Calculations on the (101) surface of BaZnSe₂ (#84) (8.5 Å film) with hybrid DFT (HSE06) yield a calculated minimum vertical band gap of 3.134 eV.
With LAK, we obtain for a neutral aluminum-on-arsenic antisite defect (AlAs) (site 2 of 3) in GaAl₅PAs₅ (#146) (24-atom cell, from the pure elements) (remark: doubtful: it includes the strain energy of another functional's geometry) a defect formation energy of 3.94 eV.
With r2SCAN+SOC, we obtain for the (0001) surface of Sr₂PtIn₆ (#164) (12.6 Å film) (remark: doubtful: it includes the strain energy of another functional's geometry) a surface energy σ of 0.77 J m⁻².
With DFT (PBEsol), we obtain for the (100) surface of GaAlN₂ (#29) (10.9 Å film) an E_vac − E_VBM of 5.73 eV.
Calculations on the (100) surface of MgZrRh (#62) (11.1 Å film) with DFT (r2SCAN) yield an electronic density of states near the Fermi level (within about 0.2 eV) of 0.590 states/eV per atom.
Calculations on a neutral indium vacancy (VIn) (site 2 of 2) in Au₁₅AgIn₄ (#123) (40-atom cell) with DFT (PBEsol) yield an electronic density of states near the Fermi level (within about 0.4 eV) of 0.334 states/eV per atom.
With r2SCAN+SOC, we obtain for the (110) surface of TaPt₂ (#71) (11.4 Å film) a work function of 4.92 eV.
Calculations on the (101̄0) surface of NaHoS₂ (#166) (4.5 Å film) with DFT (r2SCAN) (remark: not the ground state; doubtful: the cell isn't fully relaxed) yield a surface energy σ of 0.86 J m⁻².